## Ti3Sn7O20 in Amm2, temperature: 300
Boltzmann equation in the hybrid HSE06 results
direction-averaged lattice thermal conductivity κ_lat at 300 K from the HSE06 phonon BTE: 6.67 W m-1 K-1
lowest principal lattice thermal conductivity κ_lat at T = 300 K with the HSE06 hybrid functional: 5.94 W m-1 K-1
anisotropy factor κ_lat(max)/κ_lat(min) at T = 300 K from the BTE with the HSE06 hybrid functional: 1.21
mode-averaged relative phonon linewidth ⟨Γ/ω⟩ (HSE06 + BTE, 300 K): 3.25 %
relative weight of the Wigner coherence term in κ_lat at 300 K (BTE with the HSE06 hybrid functional): 14.28 %

## Na5BiO5 in C2/m, temperature: 300
Boltzmann equation in the hybrid HSE06 results
direction-averaged lattice thermal conductivity κ_lat at 300 K from the HSE06 phonon BTE: 4.41 W m-1 K-1
lattice contribution to the thermal conductivity at 300 K, minimized over direction (Boltzmann equation, HSE06 hybrid functional): 3.11 W m-1 K-1
anisotropy factor κ_lat(max)/κ_lat(min) at T = 300 K from the BTE with the HSE06 hybrid functional: 1.95
mode-averaged relative phonon linewidth ⟨Γ/ω⟩ (HSE06 + BTE, 300 K): 2.64 %
relative weight of the Wigner coherence term in κ_lat at 300 K (BTE with the HSE06 hybrid functional): 8.24 %

## calcium bismuth oxide (CaBi₂O₆) in P3̄1m, temperature: 300
Boltzmann equation in the hybrid HSE06 results
direction-averaged lattice thermal conductivity κ_lat at 300 K from the HSE06 phonon BTE: 6.50 W m-1 K-1
lattice contribution to the thermal conductivity at 300 K, minimized over direction (Boltzmann equation, HSE06 hybrid functional): 3.41 W m-1 K-1
anisotropy factor κ_lat(max)/κ_lat(min) at T = 300 K from the BTE with the HSE06 hybrid functional: 2.36
mode-averaged relative phonon linewidth ⟨Γ/ω⟩ (HSE06 + BTE, 300 K): 1.46 %
relative weight of the Wigner coherence term in κ_lat at 300 K (BTE with the HSE06 hybrid functional): 2.88 %

## V₂O₃(OH)₂ in C2/m, temperature: 300
Boltzmann equation in the hybrid HSE06+D3 results
remark: without scattering by spins
direction-averaged lattice thermal conductivity κ_lat at 300 K from the HSE06 phonon BTE: 8.45 W m-1 K-1
lattice contribution to the thermal conductivity at 300 K, minimized over direction (Boltzmann equation, HSE06 hybrid functional): 3.70 W m-1 K-1
anisotropy factor κ_lat(max)/κ_lat(min) at T = 300 K from the BTE with the HSE06 hybrid functional: 3.44

## copper aluminum telluride (CuAlTe₂) in I4̄2d, temperature: 300
Boltzmann equation in the hybrid HSE06 results
direction-averaged lattice thermal conductivity κ_lat at 300 K from the HSE06 phonon BTE: 8.38 W m-1 K-1
lattice contribution to the thermal conductivity at 300 K, minimized over direction (Boltzmann equation, HSE06 hybrid functional): 8.33 W m-1 K-1
anisotropy factor κ_lat(max)/κ_lat(min) at T = 300 K from the BTE with the HSE06 hybrid functional: 1.02
mode-averaged relative phonon linewidth ⟨Γ/ω⟩ (HSE06 + BTE, 300 K): 1.09 %
relative weight of the Wigner coherence term in κ_lat at 300 K (BTE with the HSE06 hybrid functional): 1.25 %
observed: thermal conductivity = 0.0325 W/(cm K) (chalcopyrite)

## zinc hafnium nitride (ZnHfN₂) in P3m1, temperature: 300, grain: 2
Boltzmann equation in the hybrid HSE06 results
direction-averaged lattice thermal conductivity κ_lat at 300 K from the HSE06 phonon BTE: 10.09 W m-1 K-1
lattice contribution to the thermal conductivity at 300 K, minimized over direction (Boltzmann equation, HSE06 hybrid functional): 9.11 W m-1 K-1
anisotropy factor κ_lat(max)/κ_lat(min) at T = 300 K from the BTE with the HSE06 hybrid functional: 1.16
mode-averaged relative phonon linewidth ⟨Γ/ω⟩ (HSE06 + BTE, 300 K): 2.91 %
relative weight of the Wigner coherence term in κ_lat at 300 K (BTE with the HSE06 hybrid functional): 2.04 %
direction-averaged κ_L for 2 nm grains at 300 K from the HSE06 phonon BTE: 1.46 W m-1 K-1

## magnesium vanadium oxide (MgV₃O₇) in Pnma
Boltzmann equation in the hybrid HSE06 results
remark: without scattering by spins
direction-averaged lattice thermal conductivity κ_lat at 300 K from the HSE06 phonon BTE: 2.61 W m-1 K-1

## MgSb₂O₆ in P3̄1m, temperature: 300
Boltzmann equation in the hybrid HSE06 results
direction-averaged lattice thermal conductivity κ_lat at 300 K from the HSE06 phonon BTE: 11.75 W m-1 K-1
lowest principal lattice thermal conductivity κ_lat at T = 300 K with the HSE06 hybrid functional: 6.74 W m-1 K-1
ratio of the largest to the smallest principal lattice thermal conductivity at 300 K calculated with the HSE06 hybrid functional: 2.11
mode-averaged phonon linewidth normalized by frequency at 300 K with the HSE06 hybrid functional: 1.4 %
relative weight of the Wigner coherence term in κ_lat at 300 K (BTE with the HSE06 hybrid functional): 2.18 %

## CsGaS₂-mC16 in C2/c, temperature: 300
Boltzmann equation in the hybrid HSE06 results
direction-averaged lattice thermal conductivity κ_lat at 300 K from the HSE06 phonon BTE: 1.25 W m-1 K-1
lattice contribution to the thermal conductivity at 300 K, minimized over direction (Boltzmann equation, HSE06 hybrid functional): 0.29 W m-1 K-1
anisotropy factor κ_lat(max)/κ_lat(min) at T = 300 K from the BTE with the HSE06 hybrid functional: 11.14
mode-averaged relative phonon linewidth ⟨Γ/ω⟩ (HSE06 + BTE, 300 K): 7.49 %
relative weight of the Wigner coherence term in κ_lat at 300 K (BTE with the HSE06 hybrid functional): 8.39 %

## lutetium gallium oxide (LuGaO₃) in P6₃cm, temperature: 300
Boltzmann equation in the hybrid HSE06 results
direction-averaged lattice thermal conductivity κ_lat at 300 K from the HSE06 phonon BTE: 13.74 W m-1 K-1
lowest principal lattice thermal conductivity κ_lat at T = 300 K with the HSE06 hybrid functional: 12.83 W m-1 K-1
anisotropy factor κ_lat(max)/κ_lat(min) at T = 300 K from the BTE with the HSE06 hybrid functional: 1.21
mode-averaged relative phonon linewidth ⟨Γ/ω⟩ (HSE06 + BTE, 300 K): 2.10 %
relative weight of the Wigner coherence term in κ_lat at 300 K (BTE with the HSE06 hybrid functional): 4.00 %

## spinel MgRh₂O₄, temperature: 300
Boltzmann equation in the hybrid HSE06 results
direction-averaged lattice thermal conductivity κ_lat at 300 K from the HSE06 phonon BTE: 70.57 W m-1 K-1
lattice contribution to the thermal conductivity at 300 K, minimized over direction (Boltzmann equation, HSE06 hybrid functional): 70.57 W m-1 K-1
anisotropy factor κ_lat(max)/κ_lat(min) at T = 300 K from the BTE with the HSE06 hybrid functional: 1.00
mode-averaged relative phonon linewidth ⟨Γ/ω⟩ (HSE06 + BTE, 300 K): 0.50 %
relative weight of the Wigner coherence term in κ_lat at 300 K (BTE with the HSE06 hybrid functional): 1.00 %

## BaCu(PO₄)F in P2₁2₁2₁, temperature: 300
Boltzmann equation in the hybrid HSE06 results
remark: without scattering by spins
direction-averaged lattice thermal conductivity κ_lat at 300 K from the HSE06 phonon BTE: 1.31 W m-1 K-1
lattice contribution to the thermal conductivity at 300 K, minimized over direction (Boltzmann equation, HSE06 hybrid functional): 1.11 W m-1 K-1
anisotropy factor κ_lat(max)/κ_lat(min) at T = 300 K from the BTE with the HSE06 hybrid functional: 1.29